Relaxed structures from a DFT study of these cases:
- an N vacancy with added H near the interface of Si3N4 on the polar faces of GaN
- an N vacancy near the interface of Si3N4 on the polar faces of GaN

They can include metastable forms and reference structures, such as a clean host or a free molecule. Learned potentials proposed many of the starting structures, and made any amorphous part.

A periodic cell (Ga75H22N145Si50, charge +1, net moment 1 μB), relaxed in HSE06:
292
Lattice="11.4786 0 0 -0.4415 11.4701 0 -0.2932 -0.2245 23.9293" pbc="T T T"
H 7.242 10.301 0.02
N 10.159 1.229 0.444
N 0.027 6.628 0.541
N 9.184 4.404 0.683
N 6.992 1.964 0.818
N 3.839 2.711 0.837
N 0.761 3.564 0.834
N 6.131 4.98 0.762
N 2.161 8.856 0.842
N 10.534 9.634 0.795
N 4.306 11.083 0.771
N 1.682 0.43 0.863
N 3.051 5.775 0.888
N 8.303 7.357 0.929
N 5.261 8.076 0.903
N 7.415 10.4 1.008
Ga 8.737 2.499 1.251
Ga 9.227 10.971 1.32
Ga 6.528 0.269 1.449
Ga 0.4 1.68 1.362
Ga 5.689 3.172 1.409
Ga 10.95 4.873 1.415
Ga 4.749 6.259 1.417
Ga 1.776 7.029 1.37
Ga 10.131 7.839 1.354
Ga 0.835 10.181 1.398
Ga 3.374 0.898 1.45
Ga 2.58 4.079 1.467
Ga 7.845 5.561 1.457
Ga 3.912 9.336 1.494
Ga 6.996 8.613 1.563
N 0.347 1.743 3.342
N 8.792 2.506 3.274
N 10.961 4.833 3.34
N 10.098 7.846 3.32
N 9.212 10.938 3.303
N 6.526 0.195 3.404
N 3.468 0.947 3.405
N 5.646 3.261 3.371
N 2.561 3.999 3.413
N 7.869 5.549 3.382
N 4.807 6.316 3.391
N 1.681 7.09 3.359
N 3.899 9.364 3.416
N 0.805 10.122 3.373
N 6.995 8.613 3.469
Ga 1.674 0.452 3.984
Ga 10.083 1.237 3.993
Ga 7.005 1.997 3.952
Ga 3.893 2.733 4.026
Ga 0.793 3.51 3.999
Ga 9.206 4.268 3.982
Ga 6.095 5.029 4.017
Ga 3.014 5.806 3.979
Ga -0.061 6.601 4.02
Ga 8.343 7.334 4.019
Ga 2.112 8.861 4.026
Ga 10.52 9.647 3.98
Ga 7.448 10.428 4.007
Ga 5.219 8.084 4.055
Ga 4.336 11.157 4.055
N 6.997 1.989 5.931
N 9.207 4.277 5.94
N 10.514 9.647 5.947
N 1.674 0.457 5.965
N 10.081 1.223 5.962
N 3.89 2.742 5.98
N 0.794 3.513 5.961
N 6.102 5.032 5.963
N 3.005 5.807 5.952
N -0.081 6.585 5.973
N 8.33 7.345 5.968
N 5.211 8.097 5.993
N 2.113 8.874 5.981
N 7.442 10.417 5.964
N 4.33 11.161 6.002
Ga 6.546 0.213 6.593
Ga 3.432 0.965 6.618
Ga 0.367 1.732 6.621
Ga 8.751 2.493 6.582
Ga 5.661 3.243 6.586
Ga 2.565 4.023 6.594
Ga 10.969 4.793 6.597
Ga 7.87 5.549 6.557
Ga 4.769 6.298 6.59
Ga 1.696 7.085 6.601
Ga 10.09 7.878 6.602
Ga 6.986 8.629 6.567
Ga 3.879 9.374 6.607
Ga 0.793 10.153 6.621
Ga 9.203 10.913 6.611
N 8.747 2.5 8.541
N 5.652 3.237 8.544
N 7.862 5.561 8.503
N 4.77 6.287 8.543
N 6.97 8.636 8.518
N 6.531 0.201 8.561
N 3.427 0.965 8.579
N 0.373 1.73 8.602
N 2.564 4.017 8.556
N 10.982 4.804 8.564
N 1.691 7.088 8.557
N 10.087 7.906 8.57
N 3.869 9.361 8.551
N 0.791 10.148 8.608
N 9.199 10.911 8.585
Ga 9.194 4.301 9.121
Ga 6.107 5.016 9.148
Ga 8.3 7.356 9.086
Ga 5.205 8.082 9.123
Ga 10.072 1.234 9.196
Ga 6.98 1.983 9.184
Ga 3.882 2.748 9.209
Ga 0.824 3.514 9.235
Ga 2.998 5.795 9.192
Ga -0.077 6.612 9.165
Ga 2.116 8.862 9.221
Ga 7.422 10.406 9.182
Ga 4.303 11.145 9.17
Ga 1.69 0.445 9.283
Ga 10.523 9.681 9.282
N 8.279 7.377 11.013
N 10.047 1.249 11.141
N 9.197 4.349 11.054
N 6.125 4.982 11.111
N 2.988 5.795 11.14
N -0.107 6.673 11.13
N 5.204 8.042 11.062
N 4.264 11.095 11.112
N 6.986 1.97 11.158
N 3.881 2.752 11.168
N 0.82 3.531 11.237
N 2.124 8.835 11.187
N 7.408 10.402 11.157
N 1.695 0.42 11.271
N 10.517 9.729 11.398
Ga 10.961 4.865 11.646
Ga 6.457 0.169 11.714
Ga 8.762 2.575 11.701
Ga 7.857 5.611 11.676
Ga 4.779 6.249 11.704
Ga 9.985 7.91 11.704
Ga 6.938 8.605 11.67
Ga 3.912 9.289 11.738
Ga 0.338 1.714 11.849
Ga 5.649 3.212 11.769
Ga 1.685 7.056 11.818
Ga 3.473 0.962 11.86
Ga 2.598 4.046 11.923
Ga 9.091 11.022 11.882
Ga 0.918 10.102 12.022
H 3.734 1.109 13.447
H 0.191 1.528 13.394
N 6.099 0.025 13.551
N 8.947 2.998 13.554
N 10.863 5.2 13.597
N 8.205 5.857 13.58
N 5.014 6.085 13.605
N 6.867 8.311 13.562
N 4.056 8.703 13.75
N 2.95 4.251 13.801
N 1.59 7.043 13.766
H 10.557 7.749 13.802
N 9.02 0.027 13.932
N 5.571 3.129 13.862
H 0.013 4.481 14.007
N 1.527 9.758 13.969
H 6.543 3.367 14.082
Si 9.206 4.61 14.088
Si 8.283 7.499 14.052
H 4.304 9.635 14.115
Si 5.437 7.603 14.205
Si 4.548 4.629 14.359
Si 0.036 6.709 14.35
H 0.468 2.633 14.476
Si 2.437 8.344 14.502
H 9.318 11.013 14.487
Si 5.588 1.344 14.585
Si 6.955 11.213 14.618
Si 8.835 1.749 14.713
N 0.566 3.387 15.159
N 7.255 1.401 15.277
Si 2.194 3.885 15.279
Si 0.905 10.584 15.261
N 1.532 0.791 15.503
N 9.237 4.354 15.746
N 8.551 7.934 15.739
N 10.681 10.635 15.674
N 3.385 2.723 15.848
N 4.663 0.453 15.906
N 10.106 1.838 15.901
N 5.725 7.647 15.905
N 6.603 10.189 15.911
N -0.33 6.749 16.037
N 4.711 4.817 16.086
Si 10.628 3.453 16.179
N 2.838 8.037 16.185
Si -0.095 0.797 16.276
Si 3.029 1.164 16.287
H 9.094 5.126 16.384
N 1.963 5.234 16.408
Si 7.073 8.61 16.403
Si 9.841 7.58 16.864
Si 4.413 7.924 16.922
N 1.307 10.018 16.895
Si 5.287 10.866 16.922
Si 4.544 3.328 16.989
H 6.427 2.045 17.066
Si 3.464 5.386 17.206
Si 0.522 5.706 17.201
Si -0.346 10.196 17.301
N 4.271 9.573 17.533
N 11.081 4.189 17.626
Si 2.533 9.157 17.606
N 5.698 2.342 17.717
H 6.821 6.035 17.818
N 2.588 1.354 17.925
N 10.322 8.899 17.916
N -0.136 0.312 17.994
N 9.405 6.43 18.046
N 4.089 6.686 18.102
N 7.125 8.761 18.12
N 6.861 0.116 18.168
N 3.509 3.995 18.202
H 2.051 0.614 18.347
N 0.618 6.731 18.599
H 8.728 2.131 18.719
Si 7.939 5.983 18.775
Si 2.686 2.723 18.945
Si 7.388 10.356 18.864
N 9.656 2.194 19.123
Si 10.068 3.872 19.065
Si 5.913 1.272 19.154
N 8.368 4.424 19.33
N 2.123 8.835 19.331
Si 10.379 0.675 19.423
Si 10.569 6.501 19.36
N 8.997 10.66 19.482
Si 10.12 9.283 19.624
Si 6.519 8.118 19.697
Si 4.292 6.268 19.828
N 4.992 -0.075 19.946
N 1.315 3.026 19.971
Si 1.613 7.259 19.952
N 3.838 2.279 20.111
N 10.936 4.971 20.073
N 5.438 4.894 20.175
N 7.511 6.85 20.223
N 2.578 5.857 20.273
N 9.901 7.76 20.298
N 4.913 7.92 20.255
N 6.655 9.744 20.295
N 6.416 2.476 20.36
Si 7.119 4.048 20.435
N 2.151 0.313 20.499
Si 1.135 4.652 20.618
N -0.014 9.881 20.566
Si 1.732 10.057 20.57
Si 3.786 0.72 20.798
Si 4.911 3.353 20.759
Si 4.796 9.733 20.79
N 11.003 0.924 21.136
Si 1.142 1.593 21.055
H -0.376 10.69 21.086
Si 8.699 7.359 21.458
H 0.154 8.217 21.499
N 0.7 7.359 21.553
N 3.155 9.882 21.657
Si 7.274 10.081 21.901
N 8.382 0.267 22.139
N 7.369 4.303 22.171
N 0.775 4.824 22.322
N 8.208 8.729 22.304
N 4.525 3.623 22.412
N 9.55 6.019 22.354
N 5.544 10.141 22.385
H 7.575 0.811 22.461
N 4.083 0.93 22.471
Si 9.813 1.248 22.505
N 1.682 2.296 22.538
N 10.126 3.024 22.521
H 5.489 6.111 22.561
Si -0.166 6.229 22.646
Si 8.974 4.389 22.837
Si 5.789 4.715 22.941
Si 3.434 2.397 23.045
Si 0.383 3.345 23.042
Si 4.065 10.82 22.95
H 10.174 9.393 23.705
H 7.961 7.288 23.849
H 5.008 7.904 23.815
H 1.92 8.632 23.751

A periodic cell (Ga75H22N145Si50, charge +1, net moment 1 μB), relaxed in HSE06:
292
Lattice="11.4786 0 0 -0.4415 11.4701 0 -0.2932 -0.2245 23.9293" pbc="T T T"
H 7.249 10.3 0.024
N 10.16 1.232 0.446
N 0.027 6.631 0.541
N 9.183 4.407 0.684
N 6.994 1.967 0.82
N 3.839 2.715 0.839
N 0.761 3.568 0.836
N 6.131 4.983 0.763
N 2.165 8.859 0.842
N 10.537 9.637 0.796
N 4.305 11.088 0.776
N 1.685 0.433 0.865
N 3.054 5.778 0.889
N 8.306 7.359 0.932
N 5.265 8.08 0.905
N 7.418 10.402 1.012
Ga 8.739 2.501 1.253
Ga 9.23 10.973 1.322
Ga 6.53 0.271 1.45
Ga 0.402 1.683 1.361
Ga 5.691 3.175 1.409
Ga 10.95 4.877 1.416
Ga 4.752 6.263 1.419
Ga 1.779 7.031 1.369
Ga 10.134 7.842 1.355
Ga 0.839 10.184 1.398
Ga 3.377 0.902 1.454
Ga 2.581 4.083 1.468
Ga 7.846 5.564 1.458
Ga 3.916 9.339 1.496
Ga 6.999 8.616 1.566
N 0.353 1.744 3.342
N 8.798 2.507 3.275
N 10.966 4.835 3.341
N 10.105 7.848 3.321
N 9.219 10.939 3.305
N 6.533 0.196 3.406
N 3.475 0.949 3.407
N 5.653 3.263 3.372
N 2.568 4.001 3.413
N 7.875 5.551 3.383
N 4.815 6.318 3.392
N 1.688 7.091 3.359
N 3.908 9.366 3.418
N 0.812 10.124 3.374
N 7.003 8.614 3.472
Ga 1.681 0.453 3.983
Ga 10.09 1.239 3.993
Ga 7.012 1.998 3.954
Ga 3.901 2.735 4.026
Ga 0.8 3.511 3.997
Ga 9.211 4.27 3.982
Ga 6.102 5.03 4.02
Ga 3.022 5.807 3.978
Ga -0.054 6.602 4.019
Ga 8.35 7.335 4.02
Ga 2.12 8.862 4.024
Ga 10.528 9.648 3.981
Ga 7.455 10.429 4.009
Ga 5.227 8.085 4.058
Ga 4.343 11.159 4.056
N 7.007 1.989 5.933
N 9.215 4.277 5.941
N 10.525 9.647 5.949
N 1.686 0.457 5.964
N 10.091 1.223 5.962
N 3.902 2.743 5.98
N 0.806 3.511 5.959
N 6.116 5.033 5.966
N 3.019 5.806 5.95
N -0.068 6.584 5.973
N 8.342 7.346 5.969
N 5.224 8.097 5.997
N 2.126 8.875 5.979
N 7.453 10.416 5.967
N 4.342 11.161 6.003
Ga 6.558 0.212 6.596
Ga 3.445 0.966 6.618
Ga 0.378 1.731 6.619
Ga 8.761 2.493 6.582
Ga 5.673 3.244 6.588
Ga 2.577 4.023 6.592
Ga 10.98 4.789 6.59
Ga 7.882 5.552 6.563
Ga 4.783 6.298 6.593
Ga 1.712 7.085 6.594
Ga 10.102 7.878 6.603
Ga 7 8.628 6.574
Ga 3.892 9.373 6.608
Ga 0.807 10.153 6.618
Ga 9.213 10.914 6.611
N 8.759 2.499 8.542
N 5.668 3.239 8.547
N 7.88 5.567 8.51
N 4.788 6.286 8.545
N 1.715 7.086 8.548
N 6.99 8.632 8.527
N 6.546 0.198 8.564
N 3.443 0.966 8.579
N 0.387 1.725 8.599
N 2.579 4.016 8.554
N 10.996 4.793 8.554
N 10.108 7.903 8.573
N 3.886 9.359 8.553
N 0.811 10.148 8.603
N 9.212 10.91 8.585
Ga 9.208 4.299 9.121
Ga -0.051 6.598 9.139
Ga 8.322 7.359 9.105
Ga 5.222 8.08 9.128
Ga 10.085 1.233 9.196
Ga 6.993 1.981 9.186
Ga 3.898 2.749 9.209
Ga 0.84 3.508 9.229
Ga 6.126 5.016 9.154
Ga 3.018 5.793 9.19
Ga 2.132 8.861 9.218
Ga 7.436 10.403 9.187
Ga 4.318 11.143 9.172
Ga 1.707 0.444 9.281
Ga 10.543 9.685 9.274
N 8.334 7.392 11.04
N 10.06 1.246 11.142
N 9.211 4.345 11.052
N 6.153 4.987 11.118
N 3.012 5.79 11.138
N -0.059 6.638 11.098
N 5.227 8.04 11.067
N 4.276 11.092 11.113
N 6.996 1.966 11.159
N 3.9 2.754 11.169
N 0.839 3.519 11.228
N 2.14 8.831 11.184
N 7.421 10.399 11.164
N 1.713 0.419 11.27
N 10.543 9.731 11.382
Ga 10.978 4.844 11.64
Ga 6.468 0.166 11.72
Ga 8.772 2.572 11.702
Ga 7.886 5.623 11.684
Ga 4.8 6.246 11.707
Ga 10.079 7.896 11.651
Ga 6.961 8.601 11.688
Ga 3.927 9.285 11.738
Ga 0.353 1.708 11.848
Ga 5.667 3.216 11.774
Ga 1.711 7.049 11.811
Ga 3.489 0.963 11.858
Ga 2.61 4.042 11.92
Ga 9.105 11.018 11.881
Ga 0.937 10.103 12.021
H 3.746 1.117 13.448
H 0.198 1.527 13.391
H 9.339 8.32 13.401
N 6.094 0.021 13.553
N 8.927 3.001 13.554
N 10.867 5.166 13.583
N 8.239 5.889 13.581
N 5.006 6.082 13.609
N 6.843 8.302 13.576
N 2.94 4.256 13.801
N 1.556 7.057 13.755
N 4.036 8.699 13.751
N 9.012 0.028 13.936
N 5.565 3.131 13.867
H 0.024 4.463 14.01
N 1.519 9.77 13.97
H 6.536 3.37 14.095
Si 9.205 4.614 14.083
Si 8.251 7.511 14.107
H 4.285 9.63 14.119
Si 5.415 7.602 14.211
Si -0.025 6.73 14.291
Si 4.538 4.628 14.363
H 0.465 2.625 14.485
Si 2.414 8.35 14.504
H 9.311 11.019 14.495
Si 5.577 1.341 14.584
Si 6.947 11.211 14.626
Si 8.82 1.752 14.713
N 0.558 3.383 15.165
N 7.243 1.401 15.281
Si 2.182 3.892 15.28
Si 0.888 10.59 15.262
N 1.518 0.796 15.505
N 9.227 4.358 15.741
N 10.665 10.641 15.674
N 3.372 2.728 15.848
N 8.506 7.923 15.785
N 4.649 0.456 15.906
N 10.092 1.843 15.9
N 5.697 7.651 15.913
N 6.586 10.19 15.921
N -0.363 6.772 16.005
N 4.697 4.822 16.089
Si 10.616 3.457 16.178
N 2.814 8.044 16.186
Si -0.109 0.803 16.278
Si 3.016 1.169 16.288
H 9.083 5.131 16.376
N 1.949 5.245 16.402
Si 7.04 8.611 16.426
Si 9.82 7.587 16.87
Si 4.386 7.929 16.926
N 1.287 10.024 16.896
Si 5.269 10.871 16.927
Si 4.53 3.332 16.991
H 6.411 2.047 17.068
Si 3.446 5.389 17.208
Si 0.502 5.726 17.179
Si -0.365 10.202 17.302
N 4.249 9.58 17.535
N 11.069 4.203 17.619
Si 2.512 9.167 17.609
N 5.683 2.345 17.72
H 6.811 6.045 17.824
N 2.577 1.356 17.927
N 10.303 8.908 17.921
N -0.151 0.318 17.995
N 9.397 6.434 18.053
N 4.067 6.69 18.106
N 7.098 8.766 18.137
N 6.844 0.12 18.173
N 3.493 3.998 18.203
H 2.038 0.616 18.347
N 0.604 6.744 18.585
H 8.717 2.143 18.727
Si 7.929 5.99 18.78
Si 2.674 2.725 18.946
Si 7.371 10.362 18.873
N 9.649 2.204 19.122
Si 10.059 3.882 19.061
Si 5.898 1.277 19.158
N 8.358 4.43 19.332
N 2.109 8.842 19.333
Si 10.366 0.682 19.424
Si 10.562 6.509 19.359
N 8.982 10.668 19.487
Si 10.106 9.29 19.629
Si 6.504 8.122 19.71
Si 4.278 6.272 19.83
Si 1.601 7.264 19.944
N 4.98 -0.072 19.952
N 1.304 3.029 19.972
N 3.828 2.283 20.113
N 10.93 4.979 20.07
N 5.426 4.899 20.176
N 7.501 6.854 20.23
N 2.562 5.86 20.27
N 9.891 7.766 20.3
N 4.899 7.923 20.263
N 6.642 9.749 20.306
N 6.405 2.481 20.361
Si 7.111 4.052 20.437
N 2.14 0.317 20.503
Si 1.126 4.657 20.616
N -0.027 9.887 20.571
Si 1.719 10.061 20.575
Si 3.775 0.724 20.802
Si 4.901 3.358 20.76
Si 4.784 9.737 20.798
N 10.992 0.93 21.137
Si 1.132 1.598 21.058
H -0.388 10.697 21.089
N 0.691 7.362 21.547
Si 8.691 7.364 21.462
H 0.144 8.22 21.496
N 3.142 9.886 21.663
Si 7.264 10.086 21.909
N 8.373 0.272 22.147
N 7.363 4.305 22.172
N 0.769 4.828 22.321
N 8.2 8.734 22.31
N 4.518 3.627 22.414
N 9.544 6.023 22.356
N 5.533 10.143 22.393
H 7.569 0.815 22.476
N 4.075 0.934 22.475
Si 9.807 1.253 22.508
N 1.676 2.3 22.54
N 10.121 3.028 22.523
H 5.484 6.114 22.563
Si -0.171 6.233 22.645
Si 8.969 4.393 22.838
Si 5.785 4.718 22.942
Si 3.428 2.401 23.048
Si 0.378 3.35 23.044
Si 4.057 10.825 22.955
H 10.177 9.397 23.706
H 5.013 7.908 23.817
H 1.926 8.637 23.752
H 7.963 7.292 23.852

A periodic cell (Ga75H22N145Si50), relaxed in HSE06:
292
Lattice="11.4786 0 0 -0.4415 11.4701 0 -0.2932 -0.2245 23.9293" pbc="T T T"
H 7.233 10.307 0.012
N 10.158 1.226 0.441
N 0.026 6.623 0.54
N 9.184 4.401 0.679
N 6.99 1.962 0.814
N 3.838 2.708 0.833
N 0.761 3.559 0.831
N 6.13 4.978 0.758
N 2.156 8.853 0.839
N 10.53 9.632 0.791
N 4.306 11.078 0.764
N 1.679 0.428 0.859
N 3.047 5.772 0.884
N 8.3 7.355 0.922
N 5.256 8.074 0.897
N 7.411 10.399 1.001
Ga 8.735 2.496 1.25
Ga 9.223 10.969 1.318
Ga 6.525 0.267 1.448
Ga 3.371 0.895 1.447
Ga 0.397 1.677 1.364
Ga 5.687 3.17 1.407
Ga 10.95 4.869 1.414
Ga 4.746 6.256 1.415
Ga 1.774 7.026 1.372
Ga 10.128 7.836 1.352
Ga 0.831 10.179 1.398
Ga 2.578 4.076 1.466
Ga 7.844 5.558 1.454
Ga 3.907 9.334 1.492
Ga 6.992 8.612 1.556
N 0.34 1.742 3.342
N 8.785 2.505 3.271
N 10.955 4.832 3.335
N 10.09 7.845 3.314
N 9.204 10.938 3.298
N 6.517 0.195 3.4
N 3.459 0.946 3.401
N 5.638 3.259 3.366
N 2.553 3.999 3.411
N 7.862 5.548 3.376
N 4.797 6.315 3.385
N 1.673 7.089 3.356
N 3.889 9.364 3.411
N 0.797 10.122 3.37
N 6.986 8.613 3.461
Ga 1.666 0.45 3.989
Ga 10.076 1.236 3.996
Ga 6.998 1.997 3.955
Ga 3.885 2.732 4.027
Ga 0.785 3.51 4.005
Ga 9.2 4.268 3.983
Ga 6.086 5.028 4.015
Ga 3.004 5.806 3.985
Ga -0.07 6.6 4.021
Ga 8.335 7.334 4.016
Ga 2.101 8.86 4.03
Ga 10.512 9.646 3.981
Ga 7.44 10.428 4.006
Ga 5.21 8.083 4.053
Ga 4.327 11.157 4.055
N 6.985 1.991 5.928
N 9.198 4.278 5.935
N 10.5 9.648 5.941
N 1.66 0.457 5.966
N 10.069 1.224 5.961
N 3.875 2.743 5.978
N 0.779 3.517 5.963
N 6.086 5.032 5.955
N 2.987 5.81 5.953
N -0.095 6.587 5.967
N 8.316 7.346 5.957
N 5.195 8.098 5.985
N 2.097 8.874 5.981
N 7.431 10.421 5.957
N 4.317 11.162 5.998
Ga 6.534 0.214 6.596
Ga 3.418 0.965 6.623
Ga 0.354 1.736 6.63
Ga 8.74 2.496 6.586
Ga 5.647 3.244 6.589
Ga 2.55 4.025 6.602
Ga 10.956 4.802 6.612
Ga 7.856 5.549 6.554
Ga 4.754 6.3 6.592
Ga 1.675 7.086 6.616
Ga 10.076 7.88 6.608
Ga 6.971 8.631 6.564
Ga 3.863 9.374 6.609
Ga 0.775 10.152 6.634
Ga 9.192 10.912 6.62
N 8.732 2.505 8.539
N 5.633 3.237 8.541
N 7.842 5.555 8.485
N 4.749 6.289 8.538
N 6.947 8.642 8.5
N 3.849 9.365 8.548
N 6.514 0.205 8.557
N 3.409 0.966 8.579
N 0.357 1.74 8.605
N 2.544 4.02 8.56
N 10.965 4.821 8.573
N 1.661 7.091 8.567
N 10.062 7.912 8.556
N 0.767 10.147 8.612
N 9.187 10.911 8.585
Ga 9.176 4.31 9.13
Ga 8.278 7.355 9.085
Ga 5.189 8.084 9.123
Ga 10.055 1.235 9.2
Ga 6.967 1.988 9.187
Ga 3.863 2.75 9.213
Ga 6.091 5.02 9.151
Ga 2.975 5.802 9.199
Ga -0.117 6.64 9.218
Ga 2.096 8.865 9.23
Ga 7.408 10.405 9.179
Ga 4.287 11.146 9.175
Ga 1.668 0.445 9.288
Ga 0.8 3.529 9.252
Ga 10.498 9.665 9.324
N 8.221 7.366 10.966
N 10.03 1.261 11.14
N 9.179 4.359 11.056
N 6.096 4.979 11.105
N 2.962 5.801 11.141
N 5.172 8.046 11.054
N 7.39 10.407 11.146
N 4.249 11.099 11.114
N 6.973 1.975 11.157
N 3.861 2.752 11.168
N -0.161 6.723 11.171
N 2.109 8.84 11.191
N 1.675 0.425 11.271
N 0.792 3.551 11.252
N 10.492 9.732 11.385
Ga 6.447 0.17 11.709
Ga 8.752 2.591 11.708
Ga 10.933 4.91 11.67
Ga 7.83 5.625 11.688
Ga 4.756 6.253 11.704
Ga 6.918 8.597 11.658
Ga 3.895 9.291 11.746
Ga 5.631 3.214 11.764
Ga 1.648 7.062 11.833
Ga 3.453 0.962 11.863
Ga 0.318 1.725 11.851
Ga 2.58 4.055 11.926
Ga 9.848 7.945 11.932
Ga 9.083 11.021 11.868
Ga 0.884 10.096 12.011
H 3.713 1.101 13.445
H 0.184 1.53 13.396
N 6.107 0.033 13.549
N 6.88 8.321 13.549
N 8.961 3.009 13.561
N 10.841 5.267 13.622
N 8.131 5.84 13.596
N 5.003 6.088 13.601
N 2.963 4.232 13.802
N 1.662 7.004 13.784
N 4.084 8.707 13.75
N 9.029 0.031 13.922
N 5.58 3.126 13.862
Si 8.388 7.55 13.924
H -0.008 4.546 14.023
H 10.812 7.946 14.024
N 1.549 9.748 13.967
H 6.554 3.374 14.065
Si 9.175 4.64 14.096
H 4.335 9.637 14.113
Si 5.475 7.598 14.193
Si 4.559 4.63 14.353
Si 0.09 6.756 14.395
H 0.462 2.66 14.451
Si 2.472 8.333 14.493
H 9.326 11.009 14.468
Si 5.612 1.348 14.589
Si 6.968 11.205 14.607
Si 8.849 1.751 14.706
N 0.57 3.399 15.15
N 7.272 1.396 15.279
Si 2.204 3.88 15.278
Si 0.925 10.574 15.256
N 1.55 0.785 15.501
N 8.597 7.939 15.7
N 10.701 10.632 15.673
N 9.238 4.353 15.755
N 4.683 0.45 15.909
N 10.12 1.834 15.898
N 3.397 2.717 15.853
N 5.752 7.638 15.899
N 6.625 10.181 15.904
N 4.728 4.81 16.084
N -0.292 6.715 16.081
Si 10.633 3.455 16.17
N 2.865 8.031 16.188
Si -0.079 0.793 16.268
Si 3.046 1.157 16.286
H 9.1 5.124 16.394
N 1.983 5.215 16.424
Si 7.119 8.591 16.367
Si 9.86 7.569 16.842
Si 4.444 7.92 16.915
N 1.329 10.016 16.897
Si 5.31 10.854 16.913
Si 4.561 3.322 16.985
H 6.442 2.036 17.059
Si 3.487 5.38 17.204
Si 0.542 5.681 17.22
Si -0.326 10.189 17.296
N 4.295 9.567 17.536
N 11.093 4.165 17.633
Si 2.556 9.147 17.598
N 5.718 2.338 17.716
H 6.831 6.028 17.815
N 2.605 1.348 17.926
N 10.349 8.888 17.914
N -0.121 0.307 17.991
N 9.416 6.429 18.045
N 4.114 6.679 18.102
N 7.149 8.751 18.103
N 6.883 0.109 18.163
N 3.535 3.99 18.208
H 2.061 0.61 18.344
N 0.637 6.707 18.622
H 8.753 2.114 18.673
Si 7.953 5.978 18.767
Si 7.409 10.343 18.849
Si 2.7 2.721 18.941
Si 5.937 1.263 19.147
N 9.657 2.181 19.13
Si 10.075 3.858 19.064
N 8.376 4.417 19.326
N 2.14 8.826 19.33
Si 10.391 0.665 19.416
Si 10.577 6.492 19.357
N 9.014 10.648 19.479
Si 10.14 9.272 19.614
Si 6.534 8.113 19.678
Si 4.307 6.264 19.825
N 5.008 -0.075 19.943
N 1.325 3.023 19.966
Si 1.629 7.252 19.96
N 3.837 2.279 20.122
N 10.936 4.96 20.077
N 5.452 4.889 20.18
N 7.523 6.845 20.216
N 2.597 5.853 20.284
N 9.918 7.753 20.299
N 4.931 7.917 20.251
N 6.669 9.737 20.283
N 6.424 2.47 20.358
Si 7.127 4.044 20.43
N 2.163 0.307 20.498
Si 1.14 4.648 20.614
N 0.001 9.873 20.564
Si 1.746 10.051 20.562
Si 3.798 0.717 20.793
Si 4.92 3.347 20.757
Si 4.812 9.727 20.78
Si 1.153 1.589 21.049
N 11.014 0.92 21.134
H -0.362 10.68 21.085
Si 8.709 7.354 21.45
H 0.169 8.214 21.507
N 0.715 7.356 21.565
N 3.169 9.877 21.65
Si 7.286 10.074 21.891
N 8.392 0.26 22.132
N 7.376 4.297 22.168
N 0.781 4.818 22.321
N 8.218 8.723 22.301
N 4.534 3.618 22.411
N 9.556 6.014 22.353
N 5.557 10.138 22.378
H 7.584 0.803 22.451
N 4.092 0.925 22.469
Si 9.822 1.244 22.499
N 1.688 2.291 22.535
N 10.131 3.019 22.519
H 5.498 6.108 22.558
Si -0.159 6.225 22.646
Si 8.979 4.385 22.834
Si 5.796 4.712 22.936
Si 4.076 10.814 22.943
Si 3.44 2.393 23.04
Si 0.388 3.339 23.039
H 1.913 8.627 23.748
H 10.169 9.39 23.701
H 7.96 7.287 23.842
H 5.001 7.9 23.809
